LiHgCl<sub>3</sub> (space group Pm-3m, no. 221) | PET-MAD-S 1.6 (machine-learned potential) | E<sub>form</sub>: -0.95 eV/atom
Cd<sub>2</sub>BiCl (space group R3m, no. 160) | r2SCAN+D4 (remark: doubtful: it includes the strain energy of another functional's geometry) | E<sub>form</sub>: -0.30 eV/atom
CaSn<sub>2</sub>CdO<sub>4</sub> (space group Pm, no. 6) | PBE | E<sub>form</sub>: -1.43 eV/atom
Sc<sub>2</sub>InAlO<sub>6</sub> (space group P-6m2, no. 187) | SevenNet-l3i5 (machine-learned potential) | E<sub>form</sub>: -2.80 eV/atom
Zr6CP5 (space group C2/m) | SevenNet-l3i5 (machine-learned potential) | E<sub>form</sub>: -1.29 eV/atom
ZnSiCl<sub>6</sub> (space group P3, no. 143) | revTPSS (remark: doubtful: it includes the strain energy of another functional's geometry) | E<sub>form</sub>: -0.92 eV/atom
PtZnAl<sub>4</sub> (space group I422, no. 97) | PBE (remark: doubtful: it includes the strain energy of another functional's geometry) | E<sub>form</sub>: -0.34 eV/atom
Ga2PSb (space group P-4m2), P-4m2 order with 50% unlike pairs | r2SCAN | E<sub>form</sub>: -0.30 eV/atom